Simulation summary

Compound	Case	Functional	Remark	Ga 2p core-level binding energy shift relative to the Ga average in the defect-free film [eV]
amorphous InGaZnO4 of low density (5.53 g/cm³)	Ga atom (with a share of the trapped electrons; neighbours O at 1.86, 1.87 and 1.88 Å; nearest metal Ga at 2.40 Å; 2.53 Å from the defect) at an O vacancy holding one H (charge -1; as H on metal; the missing O was bonded to 1 In and 2 Ga; nearest metals Ga at 1.6 Å, In at 2.1 Å, Ga at 2.5 Å, Zn at 3.4 Å and In at 3.5 Å)	HSE06 ΔSCF on r2SCAN geometries	not checked against measurements; a learned potential made the glass; metals trap two of the electrons, and in HSE06 such forms are almost never as stable as charge +1; includes a lasting rearrangement of the glass; without the cell's charged background, about 0.2 eV higher per unit of positive charge	-0.73